Calculated properties

When MoO$_2$Cl$_2$* + B* → MoO$_2$Cl* + BCl* on Mo(321) (16.2 B/nm² precoverage) (1.11 nm² cell) is calculated with rev-vdW-DF2 (remark: this method missed its lab check on clean surfaces' barriers; the barrier may be far too high, as the path may not begin at the reactant's lowest pose; the surface itself rearranges; the layer rearranges into a higher form than its reference, and a lower one may exist; the search may have missed a lower arrangement of the layer; the clean surface's value is doubtful), the transition-state energy relative to that on the clean surface, both referenced to the gas phase is 3.12 eV.

When the reaction Ir(acac)(CO)2* → Ir(acac)(CO)* + CO* on Ir(211) precovered with 2.2 B per nm² (1.82 nm² cell, acac: acetylacetonate) is calculated with optB88-vdW//rev-vdW-DF2 (remark: the same calculation in rev-vdW-DF2 missed its lab check on clean surfaces' barriers; it binds differently on the clean surface), the transition-state energy relative to that on the clean surface, both referenced to the gas phase is 0.90 eV.

We ran RPBE//rev-vdW-DF2 on the conversion of adsorbed 1,3-cyclohexadiene into cyclo[CH$_2$CHCHCHCHCH]* and H* on Rh(111) precovered with 3.0 PF$_3$/nm² (1.01 nm² cell, chd: 1,3-cyclohexadiene) (remark: the saddle is mainly another motion than the bond's breaking; the clean surface's value is doubtful) and found that its transition-state energy relative to that on the clean surface, both referenced to the gas phase is 0.73 eV.

We ran rev-vdW-DF2 on the reaction N2H4* → 2 NH2* on Ru(0001) precovered with 1.9 (MeCp) per nm² (1.59 nm² cell) (remark: this method missed its lab check on clean surfaces' barriers; the clean surface's cell may differ in width) and found that its transition-state energy relative to that on the clean surface, both referenced to the gas phase is 0.59 eV.